Q: What does r2SCAN give for Ca5Si2O8(SO4) [Pnma]?
A: The rms displacement at 298 K (S, a) is 0.144 Å, the rms displacement at 298 K (S, b) is 0.072 Å, the rms displacement at 298 K (S, c) is 0.076 Å, the rms displacement at 298 K (O, a) is 0.130 Å, the rms displacement at 298 K (O, b) is 0.100 Å and the rms displacement at 298 K (O, c) is 0.102 Å.

Task: estimate the r2SCAN+U result for V2O3F [Imma].
Answer: rms displacement at 298 K (V, a) 0.056 Å, rms displacement at 298 K (V, b) 0.057 Å, rms displacement at 298 K (V, c) 0.071 Å, rms displacement at 298 K (O, a) 0.069 Å, rms displacement at 298 K (O, b) 0.070 Å and rms displacement at 298 K (O, c) 0.085 Å

Q: What does r2SCAN give for BiSc2IrO8 [Cmmm]?
A: The rms displacement at 298 K (Ir, a) is 0.056 Å, the rms displacement at 298 K (Ir, b) is 0.051 Å, the rms displacement at 298 K (Ir, c) is 0.045 Å, the rms displacement at 298 K (O, a) is 0.083 Å, the rms displacement at 298 K (O, b) is 0.086 Å and the rms displacement at 298 K (O, c) is 0.069 Å.

Task: estimate the r2SCAN result for KAg$_{3}$Mn(CN)$_{6}$ [P312].
Answer: rms displacement at 298 K (C, c) 0.153 Å, rms displacement at 298 K (C, perpendicular to c) 0.200 Å, rms displacement at 298 K (N, c) 0.151 Å and rms displacement at 298 K (N, perpendicular to c) 0.200 Å

Task: estimate the r2SCAN result for La2MgZnS5 [Cmc21].
Answer: rms displacement at 298 K (La, a) 0.073 Å, rms displacement at 298 K (La, b) 0.088 Å, rms displacement at 298 K (La, c) 0.090 Å, rms displacement at 298 K (Mg, a) 0.108 Å, rms displacement at 298 K (Mg, b) 0.096 Å and rms displacement at 298 K (Mg, c) 0.102 Å

Task: estimate the r2SCAN+U result for Sr2Co(SeO3)3 [P-1].
Answer: rms displacement at 298 K (Sr, a) 0.109 Å, rms displacement at 298 K (Sr, b) 0.103 Å, rms displacement at 298 K (Sr, c) 0.095 Å, rms displacement at 298 K (Co, a) 0.094 Å, rms displacement at 298 K (Co, b) 0.096 Å and rms displacement at 298 K (Co, c) 0.094 Å

Q: What does r2SCAN give for ZnAs [Pbca]?
A: The rms displacement at 298 K (Zn, a) is 0.119 Å, the rms displacement at 298 K (Zn, b) is 0.105 Å, the rms displacement at 298 K (Zn, c) is 0.109 Å, the rms displacement at 298 K (As, a) is 0.084 Å, the rms displacement at 298 K (As, b) is 0.087 Å and the rms displacement at 298 K (As, c) is 0.089 Å.

Q: What does r2SCAN give for ilmenite-type CuVO3 [R-3]?
A: The rms displacement at 298 K (Cu, c) is 0.100 Å, the rms displacement at 298 K (Cu, perpendicular to c) is 0.090 Å, the rms displacement at 298 K (V, c) is 0.074 Å, the rms displacement at 298 K (V, perpendicular to c) is 0.072 Å, the rms displacement at 298 K (O, c) is 0.090 Å and the rms displacement at 298 K (O, perpendicular to c) is 0.080 Å.

Task: estimate the r2SCAN result for Ca$_{4}$GeS$_{5}$ [I4].
Answer: rms displacement at 298 K (Ca, c) 0.099 Å, rms displacement at 298 K (Ca, perpendicular to c) 0.096 Å, rms displacement at 298 K (Ge, c) 0.095 Å, rms displacement at 298 K (Ge, perpendicular to c) 0.201 Å, rms displacement at 298 K (S, c) 0.092 Å and rms displacement at 298 K (S, perpendicular to c) 0.104 Å

Q: What does r2SCAN+rVV10 give for Ca$_{3}$In$_{2}$As$_{4}$ [Pnnm]?
A: The rms displacement at 298 K (As, a) is 0.107 Å, the rms displacement at 298 K (As, b) is 0.091 Å and the rms displacement at 298 K (As, c) is 0.086 Å.

Task: estimate the r2SCAN+rVV10 result for YVSe$_{4}$ [P$\bar{1}$].
Answer: rms displacement at 298 K (Se, a) 0.130 Å, rms displacement at 298 K (Se, b) 0.143 Å and rms displacement at 298 K (Se, c) 0.140 Å

Task: estimate the r2SCAN+rVV10 result for Cs2HgPdCl6 [I4/mmm].
Answer: rms displacement at 298 K (Cl, c) 0.181 Å and rms displacement at 298 K (Cl, perpendicular to c) 0.169 Å

Q: What does r2SCAN+rVV10 give for Sr$_{2}$Ca$_{2}$BiSbO [I4mm]?
A: The rms displacement at 298 K (Sr, c) is 0.106 Å, the rms displacement at 298 K (Sr, perpendicular to c) is 0.100 Å, the rms displacement at 298 K (Ca, c) is 0.098 Å, the rms displacement at 298 K (Ca, perpendicular to c) is 0.089 Å, the rms displacement at 298 K (Bi, c) is 0.089 Å and the rms displacement at 298 K (Bi, perpendicular to c) is 0.091 Å.

Q: What does r2SCAN+rVV10 give for InGaAlSb3 [Imm2]?
A: The rms displacement at 298 K (In, a) is 0.119 Å, the rms displacement at 298 K (In, b) is 0.119 Å, the rms displacement at 298 K (In, c) is 0.117 Å, the rms displacement at 298 K (Ga, a) is 0.112 Å, the rms displacement at 298 K (Ga, b) is 0.109 Å and the rms displacement at 298 K (Ga, c) is 0.115 Å.

Task: estimate the r2SCAN result for Mg$_{3}$(AsO$_{4}$)$_{2}$ [P2$_{1}$/c].
Answer: rms displacement at 298 K (Mg, a) 0.082 Å, rms displacement at 298 K (Mg, b) 0.078 Å, rms displacement at 298 K (Mg, c) 0.086 Å, rms displacement at 298 K (As, a) 0.066 Å, rms displacement at 298 K (As, b) 0.072 Å and rms displacement at 298 K (As, c) 0.075 Å

Task: estimate the r2SCAN+rVV10 result for BaSr$_{5}$S$_{6}$ [C2/m].
Answer: rms displacement at 298 K (Ba, a) 0.091 Å, rms displacement at 298 K (Ba, b) 0.091 Å, rms displacement at 298 K (Ba, c) 0.091 Å, rms displacement at 298 K (Sr, a) 0.093 Å, rms displacement at 298 K (Sr, b) 0.093 Å and rms displacement at 298 K (Sr, c) 0.093 Å